Cu(111) (clean surface), ordered monolayer of the alcohol C18H38O (R-OH → RO* + ½ H2, R = octadecyl), 2-molecule cell, 5.21 molecules/nm² | rev-vdW-DF2 (remark: this kind of calculation missed its lab check; such changes were mostly too negative) | work function change upon coating: -1.47 eV
clean alpha-Al<sub>2</sub>O<sub>3</sub> (0001), ordered monolayer of the carboxylic acid C19H38O2 (R-COOH → RCOO* + H*, R = octadecyl, H* on a surface anion), 1-molecule cell, 5.11 molecules/nm² | BEEF-vdW on rev-vdW-DF2 geometries (remark: this kind of calculation missed its lab check; such changes were mostly too negative) | vacuum level shift ΔE<sub>vac</sub> on coating, excluding band bending: -0.33 eV